Computed values

Q: What does r2SCAN meta-GGA give for Be(Si) (site 4 of 8) in 24R-SiC (R3m) (doped with 3.12% beryllium)?
A: The calculated E_gap (HOMO-LUMO) is 0.000 eV.

Q: What does r2SCAN meta-GGA give for V(In)^{0} (site 3 of 8) in a sheet of ordered InSe0.75S0.25 (supercell size: 32 atoms)?
A: The calculated E_gap (HOMO-LUMO) is 0.000 eV.

Q: What does DFT (PBEsol) give for V(Pb)^{0} in LiNbO3-type ZnPbO3 (supercell size: 40 atoms)?
A: The calculated E_gap (HOMO-LUMO) is 0.000 eV.

Task: estimate the DFT-LDA result for P(Ga)^{0} (next to 4 P) in orthorhombic Ga6P4SbAs (C222) (supercell size: 48 atoms).
Answer: calculated E_gap (HOMO-LUMO) 0.107 eV

Q: What does rVV10 give for S(Se)^{0} (site 3 of 4) in trigonal Sn2PtS2Se4 (P3m1) (supercell size: 63 atoms)?
A: The calculated E_gap (HOMO-LUMO) is 0.000 eV.

Task: estimate the DFT (PBEsol) result for a neutral Te-on-Sn antisite in Pb3SnSeTe3 (Pmm2) (32-atom cell).
Answer: calculated E_gap (HOMO-LUMO) 0.000 eV

Q: What does DD-RSH-CAM give for Al substituting for Zn in NaZnP (P63/mmc) (1 in 8)?
A: The calculated E_gap (HOMO-LUMO) is 0.000 eV.

Task: estimate the MS-PBEl result for Al(Pb) in β-PbO2 (substitution level 1/8).
Answer: calculated E_gap (HOMO-LUMO) 0.000 eV